{"formula": "Co at the (10-11)[1-210] symmetric tilt grain boundary in hcp Ru", "case": "substituting for Ru, 2.53 solute atoms per nm²", "xc": "DFT (PBEsol)", "remark": "the functionals differ on the solute's moment", "μ(Co solute) [μB]": 0.00}